amorphous oxide of In and Ga in the atomic ratio 2:1, O atom (bonded to 4 In; 3.87 Å from the defect) at an O vacancy (charge 0; the missing O was bonded to 2 In and 1 Ga; nearest metals In at 1.6 Å, Ga at 1.7 Å, In at 2.6 Å, In at 3.3 Å and In at 3.6 Å)
functional: r²SCAN
remark: such values missed their lab check; a learned potential made the glass
¹⁷O quadrupolar coupling constant C_Q: -2.02 MHz
quadrupolar asymmetry: 0.88

amorphous oxide of In and Zn in the atomic ratio 2:1, O atom (of a hydroxyl; neighbours In at 2.27 Å (which has 6 O), In at 2.31 Å (4 O), In at 2.32 Å (6 O); H at 0.983 Å; 0.98 Å from the defect) at interstitial H (charge -1; as a hydroxyl; nearest metals Zn at 2.4 Å, In at 2.6 Å, In at 2.7 Å, Zn at 2.8 Å and In at 2.9 Å)
functional: r²SCAN
remark: such values missed their lab check; a learned potential made the glass; it may ionize in a larger cell; metals trap two of the electrons, and in HSE06 such forms are almost never as stable as charge +1; includes a lasting rearrangement of the glass
¹⁷O quadrupolar coupling constant C_Q: -4.96 MHz
quadrupolar asymmetry: 0.53

amorphous mixed oxide of indium, gallium and zinc in the atomic proportions 10:1:1, O atom (bonded to 3 In at 2.07 to 2.17 Å), quenched structure 7, no defects
functional: LAK on r²SCAN geometries
remark: such values missed their lab check; a learned potential made the glass
¹⁷O quadrupolar coupling constant C_Q: 5.01 MHz

amorphous Ga-Zn oxide (Ga:Zn = 2:1), O atom (of a hydroxyl; neighbours Ga at 2.00 Å (which has 4 O), Zn at 2.01 Å (4 O), Ga at 2.19 Å (3 O); H at 1.008 Å; 1.01 Å from the defect) at interstitial H (charge -1; as a hydroxyl; nearest metals Ga at 2.5 Å, Zn at 2.5 Å, Ga at 2.5 Å, Ga at 2.7 Å and Ga at 2.8 Å)
functional: r²SCAN
remark: such values missed their lab check; a learned potential made the glass; metals trap two of the electrons; the sign means little, as η is near 1
¹⁷O quadrupolar coupling constant C_Q: 4.02 MHz
quadrupolar asymmetry: 0.88

amorphous In-Ga-Zn oxide (In:Ga:Zn = 2:1:3), O atom (bonded to 3 In and 1 Zn; 2.72 Å from the defect) at an O vacancy (charge +2; the missing O was bonded to 2 In and 2 Zn; nearest metals In at 2.3 Å, In at 2.6 Å, Zn at 2.7 Å, Zn at 3.0 Å and Zn at 3.1 Å)
functional: r²SCAN
remark: such values missed their lab check; a learned potential made the glass
¹⁷O quadrupolar coupling constant C_Q: 2.29 MHz
quadrupolar asymmetry: 0.38

amorphous In-Ga-Zn oxide (In:Ga:Zn = 3:1:2), O atom (bonded to 1 In, 1 Ga and 2 Zn; 2.72 Å from the defect) at an O vacancy holding one H (charge -1; as H on metal; the missing O was bonded to 3 In and 1 Ga; nearest metals In at 2.0 Å, Ga at 2.1 Å, In at 2.2 Å, In at 2.2 Å and Zn at 3.3 Å)
functional: LAK on r²SCAN geometries
remark: such values missed their lab check; a learned potential made the glass; it may ionize in a larger cell; metals trap two of the electrons, and in HSE06 such forms are almost never as stable as charge +1; the sign means little, as η is near 1
¹⁷O quadrupolar coupling constant C_Q: -2.39 MHz

amorphous In-Zn oxide (In:Zn = 5:1), O atom (neighbours In at 2.15 Å (which has 5 O), In at 2.19 Å (6 O), In at 2.19 Å (6 O), In at 2.38 Å (6 O); 3.39 Å from the defect) at an O vacancy holding one H (charge +1; as H on metal; the missing O was bonded to 2 In and 1 Zn; nearest metals Zn at 1.9 Å, In at 2.2 Å, In at 2.6 Å, Zn at 2.7 Å and In at 3.3 Å)
functional: HSE06 on r²SCAN geometries
remark: such values missed their lab check; a learned potential made the glass; includes a lasting rearrangement of the glass
¹⁷O quadrupolar coupling constant C_Q: -1.91 MHz
quadrupolar asymmetry: 0.20

amorphous In-Ga oxide (In:Ga = 1:2), O atom (bonded to 1 In and 2 Ga at 1.81 to 2.28 Å) (the higher in coupling of 2 such), defect-free, quenched sample 8
functional: r²SCAN with semicore states
remark: such values missed their lab check; a learned potential made the glass
¹⁷O quadrupolar coupling constant C_Q: 6.08 MHz